Calculated properties

formula; system; method; remark; initial-state chemical shift of the O 1s binding energy from its mean in the defect-free film [eV]; O 1s BE shift (initial state only, same atom, defective minus pristine) [eV]
amorphous phase of In-Ga-Zn-O with 1:3:2 cation stoichiometry; "O atom (bonded to 1 In, 1 Ga and 1 Zn; 3.77 Å from the defect) at an O vacancy with one H 2.5 Å away (charge -1; as H on metal; the missing O was bonded to 2 In, 1 Ga and 1 Zn; the metals nearest to the vacant site are In at 1.8 Å, In at 1.9 Å, Ga at 2.3 Å, Zn at 2.5 Å and Zn at 3.7 Å)"; r2SCAN meta-GGA; "not checked against measurements; a learned potential made the glass; metals trap two of the electrons, and in HSE06 such forms are almost never as stable as charge +1; without the cell's charged background, about 0.2 eV higher per unit of positive charge; with the core hole its sign may differ"; -0.38; -0.25
non-crystalline Ga-Zn oxide of metal composition Ga:Zn = 2:1; "O atom (bonded to 1 Ga and 2 Zn; 2.62 Å from the defect) at interstitial H (charge +1; as a hydroxyl; nearest metals Ga at 2.4 Å, Ga at 2.6 Å, Zn at 2.6 Å, Ga at 2.6 Å and Zn at 3.2 Å)"; r2SCAN meta-GGA; "not checked against measurements; a learned potential made the glass; without the cell's charged background, about 0.2 eV higher per unit of positive charge; with the core hole its sign may differ"; -0.66; 0.31
non-crystalline In-Zn oxide of metal composition In:Zn = 2:1; "O atom (bonded to 1 In and 3 Zn; to 2 In and 3 Zn without the defect; 2.81 Å from the defect) at an O vacancy (charge +2; the missing O was bonded to 1 In and 3 Zn; nearest metals Zn at 1.8 Å, Zn at 2.0 Å, In at 2.7 Å, Zn at 2.7 Å and In at 3.3 Å)"; r2SCAN meta-GGA; "not checked against measurements; a learned potential made the glass; without the cell's charged background, about 0.2 eV higher per unit of positive charge; with the core hole its sign may differ"; 0.50; 0.61
non-crystalline In-Ga oxide of metal composition In:Ga = 1:5; "O atom (bonded to 1 In and 2 Ga; 2.39 Å from the defect) at interstitial H (charge -1; as a hydroxyl; nearest metals Ga at 2.6 Å, Ga at 2.6 Å, Ga at 2.7 Å, Ga at 2.8 Å and Ga at 3.0 Å)"; r2SCAN meta-GGA; "not checked against measurements; a learned potential made the glass; metals trap two of the electrons, and in HSE06 such forms are almost never as stable as charge +1; includes a lasting rearrangement of the glass; without the cell's charged background, about 0.2 eV higher per unit of positive charge; with the core hole its sign may differ"; -0.24; 0.11